Calculated properties

We ran DFT-PBEsol on Cr segregated at the Σ3 (111)[11̄0] symmetric tilt grain boundary in fcc Cu (one solute atom per 0.66 nm²) (remark: the same calculation in r2SCAN missed its lab check) and found that its solute segregation energy to the lowest-energy site from a substitutional site in bulk Cu (negative if bound) is 0.03 eV. We ran r²SCAN on HSE06 geometries on a Rh atom occupying a Ga lattice site in gallium mononitride (GaN) (charge -1, spin 3/2, about C3v symmetry, nucleus: Ga with 4 N at 1.90 to 1.96 Å, 3.2 Å from the atom with the most spin, mean of 3 alike) (remark: the isotropic part lacks core polarization; in a test radical the isotropic part was over 25% off the all-electron value) and found that its isotropic hyperfine parameter a(⁶⁹Ga) is -1.97 MHz and its b(⁶⁹Ga) (axial hf term, A∥ = a + 2b) is -0.59 MHz. We ran r²SCAN ΔSCF on r²SCAN+rVV10 geometries on a C atom (bonded to O and 2 C, and to O of the surface) of intact adsorbed hexafluoroacetylacetone (enol) on clean MgO(100) surface (coverage 0.71 per nm²) (remark: not checked against measurements; at best metastable, as a reacted form is lower; a bond of the surface opens) and found that its C 1s ΔBE (ref. C in gas-phase hfacH, bonded to O and 2 C, bonds to non-H atoms 1.23, 1.43 and 1.54 Å) is -1.37 eV, its initial-state part of the C 1s shift (relative to C bonded to O and 2 C in gaseous Hhfac, 1.23, 1.43 and 1.54 Å from its heavy neighbours) is -0.43 eV and its final-state (screening) part of the C 1s shift (relative to C bonded to O and 2 C in gaseous Hhfac, 1.23, 1.43 and 1.54 Å from its heavy neighbours) is -0.94 eV. We ran transition-state theory on rev-vdW-DF2//r²SCAN+rVV10 on the reaction H* + H* → H2(g) (recombinative desorption) at two neighbouring top atoms (Ga-H and Ga-H) on H-covered In0.25Ga0.75N(0001) (H on three top atoms in four, 1.11 nm² cell) (remark: r2SCAN+rVV10 missed its lab check on barriers; one random arrangement of the alloy) and found that its decadic logarithm of the kinetic constant for passing over the barrier, k in s⁻¹, at 700 °C is 3.2, its decadic logarithm of the kinetic constant for passing over the barrier, k in s⁻¹, at 900 °C is 5.2 and its decadic logarithm of the kinetic constant for passing over the barrier, k in s⁻¹, at 1100 °C is 6.6. When (0001)-oriented wurtzite-type Al₀.₆₇Sc₀.₃₃N between Ru(0001) electrodes at zero bias (8 cation planes thick, ordered alloy with zigzag chains of the rarer cation, hcp Ru strained to fit the film, abrupt single-domain model, with 1/3 N added for each outermost cation at its top interface, polarized away from the top interface) is calculated with LDA on r²SCAN+rVV10 geometries (remark: not checked against measurements), the ΔΦ_Bn (top interface, vs. stoichiometric interface) is 0.49 eV. When Ni on Ag's site in Ag (Fm-3m) is calculated with DFT (r2SCAN), the Bader charge on Ni is 0.06 e, the local magnetic moment on Ni is 0 μB, the defect relaxation volume is -7.3 Å^3 and the nearest Ni–Ag separation is 2.84 Å. We ran DFT (r2SCAN) on one Be interstitial in carbon-doped oxide (SiCOH) with one in four bridges being CH₂ (charge +1, mean over cells' lowest sites) (remark: the glass is a bond-switching model) and found that its Bader charge on the Be atom is 1.52 e and its net spin moment is 1 μB. We ran r²SCAN+rVV10 on (001)-oriented polar orthorhombic Hf₀.₅Zr₀.₅O₂ (space group Pca2_1) between short-circuited (110)-oriented tungsten electrodes (8 cation planes thick, ordered alloy, bcc W strained to fit the film, abrupt single-domain model, polarization counted from cubic fluorite, with Sr in place of all the outermost cations and 1 O removed for each outermost cation at its top interface) (remark: not checked against measurements; an energy is sensitive to the k-mesh) and found that its excess energy of the P↑ state over the P↓ state is -0.16 J/m². When an ordered monolayer of the thiol C4H10S (R-SH → RS* + ½ H2, R = butyl) on bare β-Mo₂N(001) (5.54 molecules per nm², 1 per cell) is calculated with rev-vdW-DF2 (remark: r2SCAN+rVV10's magnetism here may be an artefact), the gauche defect count of the molecular tails is 0 per cell, the mean molecule–substrate bond count is 3 per molecule and the mean molecule–substrate sulfur–molybdenum bond distance is 2.62 Å. We ran hybrid DFT (HSE06) on Pd on Zr's site in monoclinic ZrO2 (P21/c) (charge +2, spin 1, about C1 symmetry, nucleus: Zr with 7 O at 2.03 to 2.33 Å, 2.33 Å from the atom with the most spin) (remark: hardly checked against measurements for such a metal; a lower, rearranged state exists; the isotropic part lacks core polarization) and found that its ⁹¹Zr anisotropic hyperfine coupling constant b (A∥ = a + 2b) is -0.43 MHz. We ran optB88-vdW on rev-vdW-DF2 geometries on an ordered monolayer of the thiol C11H24S (R-SH → RS* + ½ H2, R = undecyl) on pristine Ir(111) (4.49 molecules per nm², 2 per cell) (remark: this kind of calculation missed its lab check; such changes were mostly too negative; noisy by about 0.05 eV) and found that its change in work function after coating (Δφ) is -2.04 eV. When a single Pt adatom at a type-A step edge (square microfacet) of Zn(0001) is calculated with RPBE (remark: the same calculation in r2SCAN+rVV10 missed its lab check on barriers; the adatom is metastable, as it's lower once it enters or rearranges the surface; probably depends on the cell's size), the activation energy for adatom hopping along the foot of the step is 0.107 eV. We ran HSE06 on r²SCAN+rVV10 geometries on a free-standing fluorite-type CeO₂ (Fm-3m) nanosheet with (100) faces and 6 cation layers (with 1 × (O replaced by 2 Cl) on each face per 29 Å² cell) (remark: not checked against measurements; the k-mesh can miss a band edge) and found that its energy from the valence band maximum to the vacuum level (average of both surfaces) is 8.79 eV, its E_ea averaged over the two sides is 6.30 eV and its theoretical energy band gap (counting any surface states) is 2.49 eV. We ran r²SCAN+rVV10 on AlN, layered hexagonal, buckling suppressed by constraint, cation-site dopants Sr (8.33%) and Sn (8.33%) (stress-free, one quasi-random Al40Sr4Sn4N48 cell) and found that its ECN of N is 4.0 and its average bond distance of N to its bonded neighbors is 1.970 Å. We ran hybrid DFT (HSE06) on a defect pair of Cr in an interstitial position and In at a substitutional site in elemental silicon (Si) (in its lowest form at each charge) and found that its charge-state transition level (0/1+) referenced to the VBM is 0.35 eV, its ∂(ε(+1/0) − E_VBM)/∂P is 2 meV/GPa and its pressure coefficient of the energy separation from the (+1/0) level up to the CBM is -20 meV/GPa. When S on Ge's site in diamond-cubic Ge (Fd-3m) (at the measured lattice, charge 0, C3v symmetry, atom: the defect's S, with 3 Ge as neighbours) is calculated with DFT (r2SCAN) (remark: the structure may be metastable in r2SCAN; may depend on the cell's size and k-points), the highest single-atom vibrational wavenumber with all other atoms frozen is 268 cm-1, the Einstein-oscillator wavenumber ν̃_E for one atom vibrating along its second-stiffest axis in an otherwise rigid lattice is 267 cm-1 and the ν̃_E (softest axis, all other atoms fixed) is 100 cm-1. We ran r²SCAN on r²SCAN+rVV10 geometries on a C atom (bonded to 2 H and 2 C; C-C 1.53 to 1.54 Å) of intact adsorbed BuPO3H2 on am-Al₂O₃ with a surface OH concentration of 7.2 per nm² (coverage 0.45 per nm²) (remark: one small patch, and a learned potential made the glass; the surface is metastable, as it has a lower form) and found that its ground-state QTAIM charge of C is 0.11 e, its Bader charge on C in the core-hole state, including the charge of the hole is -1.03 e and its change in adsorbate Bader electron population from the ground state to the core-hole state (overestimates electron transfer) is 0.09. We ran r²SCAN+rVV10 on the band of the Ga-O stretch of OH bonded to Ga (one mode per cell) at the reacting site after the step O-SiH2(NHtBu)* + H2O → O-SiH2(OH)* + tBuNH2 (earlier: SiH2(NHtBu)2 binds at O-H and loses NHtBu as tBuNH2) on amorphous InGaZnO4 with 6.9 OH per nm² (1.2 nm² cell) (remark: not checked against measurements; one small patch, and a learned potential made the glass; the product may have lower forms) and found that its IR intensity per cell from the dynamic dipole normal to the surface is 8.8 km/mol. When the reaction Mo(CH2CHCHCH2)3* → Mo(CH2CHCHCH2)2* + CH2CHCHCH2* on Mo(110) precovered with 1.7 CH2CHCHCH2 per nm² (1.75 nm² cell) is calculated with r²SCAN+rVV10//rev-vdW-DF2 (remark: the same calculation in rev-vdW-DF2 missed its lab check on clean surfaces' barriers; the barrier may be far too high, as the path may not begin at the reactant's lowest pose; a lower path, on which other bonds change too, may exist; only an estimate, as no saddle converged), the activation energy from the adsorbed reactant is 2.52 eV. When the reduction of neutral [WOF₂(OH)(H₂O)₂] to the monoanion [WF₂(OH)₃(H₂O)]⁻ in water is calculated with LC-ωPBE-D3(BJ)/SMD//B3LYP-D4 with no outer waters and a literature proton hydration energy (remark: the same calculation in ωB97M-V/SMD missed its lab check; the method's mean absolute error on like measurements is 0.44 V), the E°_red (vs. SHE) is -1.06 V. We ran r²SCAN + harmonic transition-state theory on an O vacancy near the interface of SiO2 on the polar faces of 4H-SiC (5.2 Å into the amorphous SiO2 from interface 1, the Si face, (0001), of 4H-SiC against SiO2, total charge 0, reaction: Si-Si + NH3 → Si-NH2 + H-Si) (remark: one path at one site in one model; an end point may not be fully relaxed; more than one step, with one saddle converged; only H's modes are counted, with one too many at the saddle; no tunnelling; not checked against measurements) and found that its hydrogen/deuterium rate ratio of the back reaction at 125 °C is 0.7 and its hydrogen/deuterium rate ratio of the back reaction at 400 °C is 0.8. When an O atom (bonded to 3 Ga; 3.34 Å from the defect) at interstitial H (charge -1; as a hydroxyl; nearest metals Ga at 2.4 Å, Ga at 2.6 Å, Ga at 2.6 Å, Ga at 2.7 Å and Ga at 2.8 Å) in a-Ga₂O₃ is calculated with DFT (r2SCAN) (remark: such values missed their lab check; a learned potential made the glass; metals trap two of the electrons; includes a lasting rearrangement of the glass), the oxygen-17 quadrupolar coupling C_Q is 4.89 MHz and the quadrupole asymmetry parameter η is 0.11. When an O atom (bonded to 2 Ga and 1 Zn; 3.86 Å from the defect) at an O vacancy with one H 3.9 Å away (charge +1; as H on metal; the missing O was bonded to 3 Ga; the metals nearest to the vacant site are Ga at 1.8 Å, Ga at 2.1 Å, Ga at 2.4 Å, Ga at 2.9 Å and Ga at 3.2 Å) in amorphous ternary oxide containing gallium and zinc in a mole ratio of 5 to 1 is calculated with HSE06 on r²SCAN geometries (remark: such values missed their lab check; a learned potential made the glass; the sign means little, as η is near 1), the oxygen-17 quadrupolar coupling C_Q is -5.31 MHz. When a defect pair of H in an interstitial position and an Al atom occupying a Hf lattice site in ordered Hf₀.₅Zr₀.₅O₂ (No. 7) (polar orthorhombic phase, Hf and Zr in alternate (001) planes, charge +1, spin 1/2, about C1 symmetry, nucleus: Hf with 7 O at 2.08 to 2.22 Å, 2.13 Å from the atom with the most spin) is calculated with PBEsol on HSE06 geometries (remark: a lower, rearranged state exists; the isotropic part lacks core polarization), the ¹⁷⁷Hf Fermi contact hyperfine interaction is -18.7 MHz and the axial part (A∥ − A_iso)/2 of the ¹⁷⁷Hf hyperfine tensor is -0.49 MHz. We ran r²SCAN (VASP) on O_As at the (111) CTB in boron monoarsenide (BAs) (No. 216) (a rotation twin, charge +1, relative to its site in the bulk on the polar fault's lower-energy side) (remark: not checked against measurements; uncertain by about 0.005 eV from the potential step across the fault) and found that its site energy at 1.1 Å from the fault center toward the cation face (hexagonal stacking) is -0.005 eV, its relative energy of the site in a cubic-stacked layer 1.7 Å from the fault centre towards the anion-terminated face is 0.067 eV, its E_seg (cubic stacking, 3.8 Å from the fault midplane toward the cation face) is 0.056 eV, its relative energy of the site in a cubic-stacked layer 4.5 Å from the fault centre towards the anion-terminated face is -0.002 eV and its E_seg (cubic stacking, 6.6 Å from the fault midplane toward the cation face) is 0.033 eV. When one impact of a neutral 50 eV Ar atom on hydroxylated monoclinic HfO2(-111), with 2.3 terminal OH, 2.3 bridging OH and 2.3 H2O per nm² (incident along the normal, on a line that passes 1.16 Å from H 0.2 Å above the top and 1.18 Å from O 0.3 Å below the top, slab at 0 K, depths below the host's highest atom, negative above it) is calculated with r²SCAN molecular dynamics (remark: one trajectory, not a mean), the distance of the incident particle from the nearest target atom 28 fs into the simulation is 2.05 Å, the distance of the incident particle from the nearest target atom 34.3 fs into the simulation is 1.91 Å, the distance of the incident particle from the nearest target atom 43.5 fs into the simulation is 1.69 Å, the distance of the incident particle from the nearest target atom 68.4 fs into the simulation is 2.15 Å, the distance of the incident particle from the nearest target atom 108.6 fs into the simulation is 2.86 Å and the distance of the incident particle from the nearest target atom 137.6 fs into the simulation is 2.72 Å. We ran binary-encounter-Bethe (BEB) theory on G0W0 levels//ωB97X-D3(BJ) on gaseous Ti(NCO)(NMe2)3 (name: tris(dimethylamido)(isocyanato)titanium) (remark: not checked against measurements) and found that its total cross section for ionization by electron impact at 70 eV is 34.5 Å², its total cross section for ionization by electron impact at 100 eV is 33.9 Å², its total cross section for ionization by electron impact at 200 eV is 27.3 Å², its total cross section for ionization by electron impact at 500 eV is 16.2 Å² and its total cross section for ionization by electron impact at 1000 eV is 9.86 Å². We ran DFT (r2SCAN) on a freestanding 0.68-nm-thick (112̄0)-oriented thin film of elemental ruthenium (Ru) (No. 194) (5 atomic layers, with 5 F atoms/nm² adsorbed in an ordered layer on the top face, 300 K, current along [1-100]) (remark: not checked against measurements; magnetic here, unlike the bulk, perhaps spuriously; functionals differ widely on its moments) and found that its ballistic conductance normalised to width is 5.52 G₀/nm, its specific ballistic conductance G_b/A is 0.631 ×10¹⁵ S/m², its ballistic conductance per unit area normalised by its bulk value is 0.449, its ratio of electrical conductivity to that of the bulk for a common constant relaxation time is 0.142, its majority-spin fraction of the ballistic conductance is 52 % and its ballistic conductance normalised by that of the bare film for the same transport direction is 0.909. When the reaction O-H* + O-Sn(NMe2)3* → (O)2Sn(NMe2)2* + HNMe2 (later ligand exchange; following O-H* + Sn(NMe2)4 → O-Sn(NMe2)3* + HNMe2; the grafted Sn is bonded to one O of the surface) on OH-terminated α-cristobalite SiO₂(101) with 4.9 OH nm⁻² as single silanols (1.63 nm² cell) is calculated with HSE06-D3(BJ)//r²SCAN+rVV10 with a ωB97M-V cluster correction (remark: r2SCAN+rVV10 missed its lab check on barriers; a higher saddle may lie on the way; the saddle covers only a later part of the step), the barrier height ΔE‡ is 0.11 eV and the overall activation energy (maximum energy increase from any state to any later state, including desorption) is 0.21 eV. When near-interface V_Ge in a SiO₂/Si₀.₅Ge₀.₅(001) stack (Si₀.₅Ge₀.₅ strained to the Si lattice) (3.7 Å into the Si0.5Ge0.5 from interface 1, at a site bonded to 1 Ge + 3 Si) is calculated with HISS (remark: one site in one model; one charge is only metastable; the same calculation in HSE06 missed its lab check), the ε(-1/-2) − E_VBM, Si₀.₅Ge₀.₅ is 1.05 eV. When mode I cleavage on (111) in lead monosulfide (PbS) (No. 225) (cut between atomic planes 1.73 Å apart, with Pb outermost on one side and S on the other) is calculated with PBEsol on rescaled r²SCAN geometries (remark: not checked against measurements; may be of another magnetic state; may depend on the slab's thickness), the relaxed W_sep (1×1 cell, total for the two surfaces) is 2.11 J/m² and the unrelaxed work of separation (both surfaces combined) is 2.86 J/m². We ran a collision-limit estimate on ωB97M-V//PBE0-D3(BJ) on the gas-phase reaction [LaMe3]2 → 2 LaMe3 (remark: not checked against measurements) and found that its upper-bound log10 k(p→∞) at 200 °C, with k in s⁻¹ is -5.4, its upper-bound log10 k(p→∞) at 300 °C, with k in s⁻¹ is -1.1 and its upper-bound log10 k(p→∞) at 400 °C, with k in s⁻¹ is 2.0.